First-principles data

r²SCAN+rVV10 gives the reaction Al(acac)* + F* + Sn(acac)2(g) → Al(acac)2* + SnF(acac)(g) at a top Al atom (originally bonded to 5 F) on glassy AlF3 (periodic surface cell, 1.39 nm² in area) (remark: not checked against measurements; crowded by its periodic images; one site of one small amorphous model) an energy change on ligand uptake of -0.81 eV. rev-vdW-DF2//r²SCAN+rVV10 gives the reaction HfI* + Cl* + HI(g) → HfI2* + HCl(g) at a top Hf atom (originally bonded to 4 O and 3 Cl) on Cl-terminated (-111) surface of monoclinic HfO2 with 9.2 Cl atoms per nm² (periodic surface cell, 1.31 nm² in area) (remark: not checked against measurements; includes the strain of a crowded layer; may include a rearrangement of the surface) an energy change on ligand uptake of 0.19 eV. r²SCAN+rVV10 gives the reaction Li* + F* + HNMe2(g) → Li(NMe2)* + HF(g) at a top Li atom (originally bonded to 5 F) on LiF(100) facet (periodic surface cell, 1.18 nm² in area) (remark: not checked against measurements) an energy change on ligand uptake of 2.99 eV. rev-vdW-DF2//r²SCAN+rVV10 predicts that the reaction Sc* + F* + H(Me2amd)(g) → Sc(Me2amd)* + HF(g) (Me2amd = N,N'-dimethylacetamidinate) at a top Sc atom (originally bonded to 5 F) on fivefold-coordinated site on ScF3(100) (periodic surface cell, 1.62 nm² in area) (remark: not checked against measurements) has an energy change on ligand uptake of -0.08 eV.